Calculated properties

DFT-r2SCAN predicts that an O vacancy with added N near the interface of La-doped HfO₂/SiO₂ on Si(001) (0.2 Å into the amorphous HfO2 from interface 2, the first interface of SiO2 with HfO2) (remark: one site in one model; includes a wider rearrangement of the stack; a lower structure may be missing; not checked against measurements) has a binding energy relative to an isolated N atom with the Fermi level at the Si valence band maximum (positive = bound) of 3.35 eV, a binding energy referenced to a single N atom in vacuum (Fermi level midway between the Si VBM and CBM, positive for exothermic binding) of 4.49 eV and a binding energy relative to an isolated N atom with the Fermi level at the Si conduction band minimum (positive = bound) of 5.63 eV.

r2SCAN ΔSCF on r2SCAN+rVV10 geometries gives a C atom (in CH3N; bonded to 3 H and N) of the adsorbed product of the step NMe2* → NMe* + CH3* (earlier: NMe2 is adsorbed alone) on bare Rh(111) (coverage 1.01 per nm²) (remark: not checked against measurements; the product may have lower forms) a core-level C 1s binding-energy shift (relative to C bonded to 3 H and N in gaseous HNMe2, after adding the adsorbate-free surface's work function) of -1.05 eV, an initial-state part of the C 1s shift (relative to C bonded to 3 H and N in gaseous HNMe2, after adding the adsorbate-free surface's work function) of 1.60 eV and a final-state (screening) part of the C 1s shift (relative to C bonded to 3 H and N in gaseous HNMe2, after adding the adsorbate-free surface's work function) of -2.65 eV.

r2SCAN+rVV10 gives an isolated Ta adatom on Mg(0001) an energy change on exchange with a surface atom of -2.627 eV.

TASK predicts that O vacancy near the amorphous ZrO₂/amorphous Al₂O₃ interface (3.2 Å into the amorphous ZrO2 from interface 1, at a site bonded to 3 Zr) (remark: one site in one model; the glass itself may hold the carrier; a lower structure may be missing; the same calculation in HSE06 missed its lab check) has a (+2/0) charge transition level above the VBM of amorphous ZrO₂ of 4.05 eV.

r2SCAN+rVV10 predicts that an orthorhombic (Pca2_1) ZrO₂(001) ferroelectric capacitor with W(110) electrodes at zero bias (8 cation planes thick, bcc W strained to fit the film, abrupt single-domain model, polarization counted from cubic fluorite, with 1 O added for each outermost cation at its top interface, at the bottom electrode) (remark: this method missed its lab check; includes any change in the interface's bonding) has a change in electron Schottky barrier height on polarization reversal (P away from minus toward the electrode) of -0.43 eV and a screening length λ_eff of -0.036 Å.

binary-encounter-Bethe (BEB) theory on Hartree-Fock orbitals with an ωB97M-V threshold predicts that gaseous C2H3 (name: vinyl radical) (remark: not checked against measurements) has a Maxwellian electron-impact ionization rate coefficient at T_e = 2 eV of 1.5e-16 m³/s, a Maxwellian electron-impact ionization rate coefficient at T_e = 3 eV of 1.1e-15 m³/s and a Maxwellian electron-impact ionization rate coefficient at T_e = 5 eV of 7e-15 m³/s.

HSE06 ΔSCF predicts that a Si atom (bonded to 3 O at 1.61 to 1.65 Å and 1 Si at 2.43 Å; 1.3 Å from the defect's centre; 5.3 Å into the amorphous SiO2 from the other interface) at an O vacancy (charge 0; 5.2 Å into the amorphous SiO2 from the interface) in a stack of SiO2 on Si3N4 (remark: atoms' shifts narrowly missed their lab check; one small model of the interface; the frozen core made Si's shifts 12% too large in test molecules; includes this model's interface dipole) has a Si 2p binding energy shift relative to the average inside the defect-free amorphous Si₃N₄ of 0.88 eV.

DFT-r2SCAN gives one F atom replacing one O atom in amorphous In-Ga-Zn oxide (In:Ga:Zn atomic ratio 1:1:4) (at an O site originally bonded to Zn at 1.91 Å, Zn at 1.95 Å, Zn at 1.96 Å, In at 2.18 Å) (remark: a learned potential made the glass; not checked against measurements; one site in one model) a Fermi level, counted upwards from the conduction band minimum, at which the ion takes two electrons and parts into a neutral O vacancy and a distant ion (charge +1) of 0.90 eV.

optB88-vdW//rev-vdW-DF2 gives the reaction N2H4* → NH2NH* + H* on Ir(111) precovered with 2.9 PF3 per nm² (1.03 nm² cell) (remark: not checked against measurements) a ΔE_rxn (species adsorbed separately) of -0.16 eV.

PBE0-D3(BJ)/SMD//B3LYP-D4 with 12 explicit outer waters predicts that [Au(C₃H₄N₂)(H₂O)₃]3+ = [Au(C₃H₄N₂)(OH)(H₂O)₂]2+ + H+ (aqueous) (ligand, in any protonation state: imidazole) (remark: the same calculation in ωB97M-V/SMD missed its lab check; the method's mean absolute error on like measurements is 2.2 log units) has a pK_a at 25 °C of -3.0.

DFT-r2SCAN gives the F-O complex (off-center substitutional F at the Ru site, interstitial O) in ruthenium monoaluminide (RuAl) in Pm-3m, cubic (CsCl type structure, 108-site supercell, 2.50 Å apart, sharing no host neighbours, F beside 2 Al and 1 Ru, O beside 2 Al and 1 Ru) (remark: not checked against measurements; may include binding to the vacancy beside F) an E_b (positive if bound) of 1.197 eV.

ωB97M-V//ωB97X-D3(BJ) gives gaseous Pt(NH2)(acac) (name: (acetylacetonato)(amido)platinum) a proportion of Pt 5d character in the extra electron's orbital in the optimised anion structure of 49 %, a proportion of Pt 6s character in the extra electron's orbital in the optimised anion structure of 19 %, a proportion of N 2p character in the extra electron's orbital in the optimised anion structure of 16 %, a proportion of O 2p character in the extra electron's orbital in the optimised anion structure of 10 % and a root-mean-square radius of the excess electron's orbital at the optimized anion geometry of 1.7 Å.

RPBE predicts that Cl diffusion along the coincidence interface of Cu(001) with TiN(001) (matched at 13:9 surface cells, rotated by 33.7°, TiN strained by 1.5% and 1.5%) (remark: the same calculation in r2SCAN missed its lab check; an idealized interface; may depend on the cell's width) has an activation energy difference relative to bulk diffusion, along the easiest direction of -0.61 eV and an activation energy in the easiest direction minus the bulk value, plus the segregation energy of -2.30 eV.

DFT-HSE06 predicts that Re_Si in β-trisilicon tetranitride (charge +2, spin 1/2, about Cs symmetry, nucleus: Si with 4 N at 1.71 to 1.77 Å, 3.05 Å from the atom with the most spin) (remark: the isotropic part lacks core polarization) has a ²⁹Si HFC A_xx (principal value of smallest magnitude) of -32.2 MHz, a ²⁹Si hyperfine parameter A_2 (principal values ordered by magnitude) of -32.6 MHz and a largest-magnitude principal component of A(²⁹Si) of -40.8 MHz.

rev-vdW-DF2 predicts that a layer of chemisorbed atomic nitrogen on stepped Ru(10-15) (9.9 N atoms/nm²) (remark: this method missed its lab check on pure metals; metastable, as a structure with two adatoms bonded lies lower) has a per-N average adsorption energy relative to gaseous NH₃ minus 3/2 gaseous H₂, negative if exothermic of 0.27 eV.

RPBE//rev-vdW-DF2 predicts that RuF adsorbed on Ru/Si-terminated CsCl-type RuSi(110) precovered with 4.1 F per nm² (0.97 nm² cell) (remark: the same calculation in rev-vdW-DF2 missed its lab check on clean surfaces) has an energy of formation from Ru(s), HF(g) and H₂(g) of 0.84 eV and an E_ads − E_ads(clean surface), positive if weaker of -0.01 eV.

ωB97M-V//ωB97X-D3(BJ) gives the gas-phase ion-pair formation e⁻ + Sb(OH)(OiPr)2 → Sb(OH)(OiPr)⁻ + OiPr⁺ (rearranged) + e⁻ (remark: not checked against measurements) a thermochemical reaction threshold ΔE(0 K) of 7.73 eV.

TASK on r2SCAN geometries predicts that ZnO (hexagonal, P63mc) with 6.25% Hf occupancy on the Zn site (2.6×10²¹ cm⁻³) (periodic array of neutral dopants, at the undoped r2SCAN lattice, site symmetry 3m, no spin-orbit coupling) (remark: not checked against measurements; another form is close in energy, and other methods may prefer it) has an E_F − E_C (rigid-band approximation, undoped host at the same electron concentration) of 2.375 eV and a DOS at the Fermi level in the rigid-band approximation (undoped host, same electron density) of 4.8e+21 per eV per cm³.

B3LYP-D4/C-PCM gives the first intermediate of Ti-O bond cleavage in the TiO₂ cluster model Ti(OH)F₂-OTi(OH)₃ by HF in the presence of H₃O⁺ in aqueous solution (3 further explicit waters, etchant at 1 mol/L, its parts already together, a path on which the metal first binds the new group; at this point: with the bond whole and a new group other than water on the metal) an internuclear distance of the scissile Ti–O bond to the leaving group of 1.871 Å.

LC-ωPBE-D3(BJ)/SMD//B3LYP-D4 predicts that the breaking of the Ga-N bond in a cluster model of GaN, Ga(OH)F(H₂O)-NHGa(OH)₂(H₂O), on reaction with HF in the aqueous phase (3 further explicit waters, etchant at 1 mol/L, a path on which the metal first binds the new group) (remark: this method missed its lab check; the metal has fewer neighbors than in many solids, so may react far more easily than its film; the metal may hold too few waters; ωB97M-V's barriers on metals are below measured ones; forms with a further bridge, which can be much lower, were left out) has an overall free-energy barrier ΔG‡ (25 °C, largest climb from the reactants or any earlier minimum) of 65.9 kJ/mol and a log₁₀(k_TST/s⁻¹) per bond (25 °C, [etchant] = 1 M) of 1.2.

RPBE predicts that interstitial N at the coincidence interface of tetragonal MoSi2(110) with N-terminated wurtzite AlN(000-1) (one solute atom per 0.71 nm², matched at 4:9 surface cells, rotated by 0.1°, AlN strained by -2.8% and -3.1%) (remark: the same calculation in r2SCAN missed its lab check; an idealized interface, with no sites tried inside the AlN; on the faces it's nearly two separate defects; may depend strongly on the coverage; the conductor would break within itself first; the fracture surfaces are metastable) has a Rice-Wang ΔW_sep per solute, solute retained on the cleaved MoSi₂ surface (< 0 embrittling) of -1.19 eV.

DFT-PBEsol predicts that the band of the rock of CH3 bonded to N (the highest in wavenumber of 3 such; 3 modes per cell) at the reacting site before the step O-Mo(NMe2)3* → O-MoH(NMe2)2* + MeN=CH2 (earlier: Mo(NMe2)4 binds at O-H and loses NMe2 as HNMe2) on α-cristobalite SiO2(101) with 4.9 single silanols per nm² (1.6 nm² cell) (remark: not checked against measurements) has a surface-normal component of the infrared intensity per cell of 5.1 km/mol.

rev-vdW-DF2 predicts that Ti(CH3NCH2)(N(CH3)2) adsorbed on Al-terminated Al3Ti(110) precovered with 8.6 C per nm² (1.4 nm² cell) (remark: this method missed its lab check on clean surfaces; the surface itself rearranges; the layer rearranges into a higher form than its reference, and a lower one may exist; the layer has a lower arrangement that the search missed; may include a further rebuilding of the surface) has an E_form using solid Ti and CH₄, NH₃ and H₂ gases as references of 0.34 eV.

DFT-HSE06 predicts that Ca_W in 2H-tungsten(IV) sulfide in P6₃/mmc, hexagonal has a (0/1−) charge transition level above the VBM of 0.15 eV.